DFT results

## PbZn6In8Se20 (I-4)
r²SCAN+rVV10 results
crystal density: 5.53 g cm⁻³
signed distance to the hull of all other phases (positive above): 39 meV atom⁻¹
energy of cohesion: 3.21 eV/atom

## Ca4H5(NH)(NH2) (Cm)
r2SCAN results
crystal density: 1.96 g cm⁻³
energy of cohesion: 3.29 eV/atom

## NaNb4O5Cl (P4/mmm)
r2SCAN results
crystal density: 5.29 g cm⁻³
signed distance to the hull of all other phases (positive above): 72 meV atom⁻¹
energy of cohesion: 6.14 eV/atom
DOS at the Fermi level: 0.15 per eV per atom

## iridium diboride (Pmmn)
r2SCAN results
crystal density: 12.43 g cm⁻³
signed distance to the hull of all other phases (positive above): 59 meV atom⁻¹
energy of cohesion: 6.62 eV/atom
DOS at the Fermi level: 0.26 per eV per atom

## CsMgBi (Cmcm)
r2SCAN results
crystal density: 4.99 g cm⁻³
signed distance to the hull of all other phases (positive above): 30 meV atom⁻¹
energy of cohesion: 2.16 eV/atom

## cadmium(II) sulfide (P42/mnm)
r2SCAN results
crystal density: 4.50 g cm⁻³
signed distance to the hull of all other phases (positive above): 39 meV atom⁻¹
energy of cohesion: 2.78 eV/atom
lab value: CdS (P63mc): density = 4.9 g/cm³, cohesive energy = 2.84 eV per atom (heats of formation)

## Li3IrPd4Cd4In4 (Fm-3m)
r²SCAN+rVV10 results
crystal density: 9.51 g cm⁻³
signed distance to the hull of all other phases (positive above): 20 meV atom⁻¹
energy of cohesion: 3.32 eV/atom
DOS at the Fermi level: 0.30 per eV per atom

## silicon dicarbodiimide (I4122)
r2SCAN results
crystal density: 0.67 g cm⁻³
signed distance to the hull of all other phases (positive above): 274 meV atom⁻¹
energy of cohesion: 5.74 eV/atom

## K2Sc6Te9 (P-62m)
PBEsol results
crystal density: 4.80 g cm⁻³
signed distance to the hull of all other phases (positive above): 17 meV atom⁻¹
DOS at the Fermi level: 0.38 per eV per atom

## Zr3O3N2 (P-1)
r2SCAN results
crystal density: 5.08 g cm⁻³
energy of cohesion: 7.27 eV/atom

## RaO2 (I4/mmm)
r²SCAN+rVV10 results
crystal density: 8.04 g cm⁻³
signed distance to the hull of all other phases (positive above): -224 meV atom⁻¹
energy of cohesion: 4.50 eV/atom

## V2Al5Ge (P-4m2)
r2SCAN results
crystal density: 4.46 g cm⁻³
energy of cohesion: 4.14 eV/atom
DOS at the Fermi level: 0.414 per eV per atom

## Ca14Ti13H2O39 (Pm), NM calculation
r²SCAN+U results
crystal density: 3.81 g cm⁻³

## Cd4Te3S (I-42m)
r2SCAN results
crystal density: 5.51 g cm⁻³
signed distance to the hull of all other phases (positive above): 19 meV atom⁻¹
energy of cohesion: 2.36 eV/atom

## Zn3IO6 (R3)
r2SCAN results
crystal density: 5.83 g cm⁻³
energy of cohesion: 3.32 eV/atom

## BaIrO3 (P63cm)
r2SCAN results
crystal density: 8.42 g cm⁻³
signed distance to the hull of all other phases (positive above): -4 meV atom⁻¹
energy of cohesion: 5.36 eV/atom
DOS at the Fermi level: 0.44 per eV per atom
lab value: BaIrO3 (5H, C2/m): density = 9.08 g/cm³ (crystallographic density)